Calculations on YMgCo2Ni2 [Imm2] with r²SCAN yield a product of resistivity and electron mean free path along the least favourable axis of 23.7 ×10⁻¹⁶ Ω m² and a spin polarization P of the electric current of 61 %.
Calculations on Y3Pd7As4 [C2/m] with r²SCAN yield a product of resistivity and electron mean free path along the least favourable axis of 37.7 ×10⁻¹⁶ Ω m².